Calculated properties

Compound & System & Theory & Remark & Result \\
\hline
aqueous [Ru(C3H3O4)(H2O)4]⁺ & octahedral, singlet, ligand bound by 2 carboxyl O, protonated at carboxyl O; ligand, in any protonation state: malonate & ωB97M-V/SMD//B3LYP-D4 with no outer waters & - & E(HOMO) -8.033 eV; lowest unoccupied MO energy (orbital may be spatially diffuse) 0.474 eV; implicit solvation energy -403.5 kJ/mol; dipole moment in the center-of-mass frame 16.61 D \\
aqueous [Hf(C7H5O2)(OH)3(H2O)2] complex & distorted pentagonal bipyramidal, singlet, ligand bound by 2 carboxyl O; ligand, in any protonation state: benzoate & ωB97M-V/SMD//B3LYP-D4 with no outer waters & - & E(HOMO) -9.601 eV; lowest unoccupied MO energy (orbital may be spatially diffuse) 0.411 eV; implicit solvation energy -165.9 kJ/mol; electric dipole moment (μ) 13.26 D \\
[Cr(C6H6O7)(H2O)4]⁺ in aqueous solution & octahedral, quartet, ligand bound by 1 alcohol O and 1 carboxyl O, protonated at carboxyl O ×2; ligand, in any protonation state: citrate & ωB97M-V/SMD//B3LYP-D4 with no outer waters & - & E(HOMO) -9.584 eV; lowest unoccupied MO energy (orbital may be spatially diffuse) 0.464 eV; implicit solvation energy -411.4 kJ/mol; dipole moment in the center-of-mass frame 18.75 D \\
[SnI(H2O)5]⁺ in aqueous solution & pentagonal pyramidal, singlet & ωB97M-V/SMD//B3LYP-D4 with no outer waters & a structure keeps a stray imaginary mode & E(HOMO) -8.982 eV; lowest unoccupied MO energy (orbital may be spatially diffuse) 0.369 eV; implicit solvation energy -319.1 kJ/mol; dipole moment in the center-of-mass frame 9.60 D \\